Within PET-OMat-S (machine-learned potential), MgBiSeS (space group R3m) is found to have an elastic stiffness c11 of 47.05 GPa, an elastic stiffness c12 of 60.98 GPa, an elastic stiffness c13 of 29.62 GPa, an elastic stiffness c33 of 95.25 GPa and an elastic stiffness c44 of -252.0 GPa.
Within GGA-PBEsol, Pt3Rh2Al (space group Cmmm) is found to have a bulk elastic modulus of 259 GPa.
Within r²SCAN, NbV2Ge6 (space group C222) (-1.5% biaxial strain in the (010) plane) is found to have a lattice parameter along the a axis of 4.799 Å, a unit-cell parameter b of 8.444 Å, a cell parameter along the c axis of 6.532 Å, a mass density of 7.912 g/cm³, an average nearest-neighbor distance of 2.567 Å and a distance from vanadium to the closest atom in its first coordination shell of 2.552 Å.
CrMnCo4Al2 (space group P4/mmm) was studied in GGA-PBEsol, where its bulk elastic modulus equals 218 GPa.
Within PET-OMAD-S (machine-learned potential), In3PAsSb (space group Pm) (biaxially strained by +1% in the (001) plane) is found to have an energy difference ΔE with respect to the unstrained lattice of 1.860 meV atom⁻¹ and a direction-averaged in-plane stress σ_ip (positive for tension) of 1.008 GPa.
Within MS-B86bl, Co4PtNi (space group P-6m2) is found to have a density of states within about 0.2 eV of the Fermi energy of 0.630 states/eV per atom, a spin polarization ratio near the Fermi energy of -51.99 % and a largest single-site spin moment (m_max) of 1.900 Bohr magnetons.
InSiGe2C3N (space group Pm) was studied in HSE, where its calculated direct band gap equals 3.615 eV and its reciprocal of the direction-averaged inverse hole effective mass equals 0.500 m₀.
Within GGA-PBEsol, SrTe3 (space group P-421m) is found to have a ΔE_f of -0.81 eV per atom.
Within v2-sregTM, Co3Mn2Ru2Ni (space group P-4m2) is found to have a magnetic moment per atom of 0.63 Bohr magnetons per atom.
ordered NaZnAs0.5P0.5 (space group P-4m2) was studied in PET-OMAD-S (machine-learned potential), where its bulk elastic modulus equals 54 GPa.
Within r²SCAN, ordered Cs0.25Rb0.75GdTe2 (space group R-3m) is found to have a bulk elastic modulus of 29 GPa.
W2MnTe4Se2 (space group P3m1) was studied in MS-PBEl (remark: not the ground state), where its magnetic moment per atom equals 0.33 Bohr magnetons per atom.